DFT-r2SCAN predicts that CuGe2SiP4 (I-42m) has a mean Bader basin volume (Cu) of 14.2 Å³, a mean Bader basin volume (Ge) of 17.3 Å³, a mean Bader basin volume (Si) of 9.1 Å³ and a mean Bader basin volume (P) of 23.8 Å³.
DFT-r2SCAN gives the yttrium ruthenium zinc carbide YRu2Zn2C (P4/mmm) a mean Bader charge (Y) of 1.79 e, a mean Bader charge (Ru) of -0.13 e, a mean Bader charge (Zn) of -0.21 e and a mean Bader charge (C) of -1.10 e.
r²SCAN+rVV10 predicts that LaCaSbTe (R3m) has an energy above hull of 62 meV/atom, a cohesive energy of 4.60 eV/atom, a density of 5.26 g/cm³ and a formation energy with spin-orbit coupling of -1.659 eV/atom.
DFT-r2SCAN predicts that CaNi4Sn2 (I4/mcm) has a shear modulus of 35.1 GPa, a Young's modulus of 96.0 GPa, a Poisson ratio of 0.37, a density of 7.48 g/cm³, a hydrostatic bulk modulus of 119 GPa and a universal anisotropy index of 2.0.
DFT-r2SCAN predicts that CaMgPtIn intermetallic (Amm2) has a states at Fermi level with spin-orbit coupling of 0.36 per eV per atom.
DFT-r2SCAN gives the lanthanum iron germanide La6FeGe2 (P-62m) a states at the Fermi level of 0.75 per eV per atom.
DFT-r2SCAN gives Nb2Ru3Pt3 intermetallic (Pmmm) an interband ε2 (0.5 eV) of 44, an interband ε2 (0.75 eV) of 37, an interband ε2 (1 eV) of 37, an interband ε2 (1.25 eV) of 35, an interband ε2 (1.5 eV) of 43 and an interband ε2 (2 eV) of 47.
r²SCAN+rVV10 shifted to the HSE06 gap gives C6H12N2O7Te (P-1) a refractive index at 589 nm (at 28° from b) of 1.57, a refractive index at 589 nm (at 39° from c) of 1.82 and a refractive index at 589 nm (at 34° from a) of 1.86.
DFT-r2SCAN gives YHgIn2 intermetallic (P4/mmm) a permittivity at 633 nm (ε1) of -20 and a permittivity at 633 nm (ε2) of 24.
DFT-r2SCAN predicts that ordered MgHf0.5Zr4.5 (P4/mmm) has a mean Bader charge (Mg) of 1.41 e, a mean Bader charge (Hf) of -0.34 e and a mean Bader charge (Zr) of -0.27 e.
DFT-HSE06 predicts that the barium protactinium selenide BaPa2Se5 (I4/mcm) has a calculated least direct gap of 0.58 eV.
r²SCAN+rVV10 shifted to the HSE06 gap gives C13H14N4OS (P21) a refractive index at 589 nm (along b) of 1.67, a refractive index at 589 nm (at 15° from a) of 1.88 and a refractive index at 589 nm (at 27° from c) of 1.98.
r²SCAN+U+rVV10 predicts that the rubidium silver copper chloride RbAgCuCl5 (C2/c) has an electrons per atom (filled shells, Cl 3p) of 5.5 and a band centre from the valence band top (filled shells, Cl 3p) of -1.99 eV.
DFT-r2SCAN predicts that the nickel platinum gallium silicide Ni5Pt2GaSi2 (P4/mbm) has an interband ε2 (3 eV) of 10 and an interband ε2 (5 eV) of 8.0.
DFT-r2SCAN gives the sodium lithium aluminum hydride Na2LiAlH6 (Fm-3m) a field gradient Vzz (Na) of 0.00 ×10²¹ V/m², a field gradient Vzz (Li) of 0.00 ×10²¹ V/m², a field gradient Vzz (Al) of 0.00 ×10²¹ V/m², a field gradient Vzz (H) of 0.75 ×10²¹ V/m², a field gradient's asymmetry (H) of 0.00 and a quadrupole coupling size (H) of 0.052 MHz.
DFT-r2SCAN predicts that Mg3Zn2In intermetallic (P4/mmm) has a quadrupole coupling size (In) of 29.7 MHz and a highest NQR line (In) of 4.95 MHz.